crystal	symmetry	system	functional	remark	energy of substitution [eV]
BaPt2Zn2	I4/mmm	K substituting for Ba, 1 in 5	DFT-HSE06	-	1.87
cubic Ta3In	Pm-3n, No. 223	Mg_In center, 1 of 8 replaced	MACE-MPA-0 (machine-learned potential)	-	0.45
luzonite Cu3AsS4	-	Cd_As center, 1 of 4 replaced	PET-OMat-S (machine-learned potential)	-	-0.19
triclinic In2GaPAs2	P1, No. 1	Si_P center, 1 of 6 replaced	DFT-r2SCAN	-	1.80
tetragonal ordered Cd0.5Zn0.5S	I-4m2, No. 119	Te_S center (next to 2 Cd and 2 Zn), 1 of 16 replaced	r2SCAN+D4+SOC	-	1.20
Hf5Si3	P63/mcm	Sb substituting for Hf (15-fold site), 1 in 20	r2SCAN+SOC	-	3.16
cubic NbCo2Cu	Fm-3m, No. 225	Ag_Cu center, 1 of 8 replaced	DFT-PBEsol	-	0.90
orthorhombic Sr2Ir3AgGa4	C222, No. 21	Al_Ga center (site 3 of 3), 1 of 12 replaced	PET-OMat-S (machine-learned potential)	-	-0.22
zinc-blende GaP	F-43m	Bi substituting for P, 1 in 16	r2SCAN+SOC	doubtful: it includes the strain energy of another functional's geometry	1.88
orthorhombic HfNbTi2O8	Pmm2, No. 25	P_O center (site 8 of 8), 1 of 16 replaced	r2SCAN+D3(BJ)	-	5.75
monoclinic ordered Ga0.25Al0.75Sb	Cc, No. 9	Zn_Al center (site 1 of 3), 1 of 12 replaced	PET-OMat-S (machine-learned potential)	-	0.32
tetragonal IrO2	P42/mnm, No. 136	S_O center, 1 of 16 replaced	DFT (LDA)	doubtful: it includes the strain energy of another functional's geometry	2.65
Ga7As2Sb5	I-4m2	Ge substituting for Sb (site 3 of 3), 1 in 10	MACE-MPA-0 (machine-learned potential)	-	0.44
orthorhombic BaCoSi2	Pmmn, No. 59	Sr_Ba center, 1 of 8 replaced	PET-MAD-S 1.6 (machine-learned potential)	-	0.15
tetragonal CaCo2BP	I4mm, No. 107	Pd_Co center, 1 of 10 replaced	optPBE-vdW	doubtful: it includes the strain energy of another functional's geometry	0.71
monoclinic HfGe2	C2/c, No. 15	Sb_Ge center (8-fold site), 1 of 20 replaced	SOGGA11	doubtful: it includes the strain energy of another functional's geometry	0.73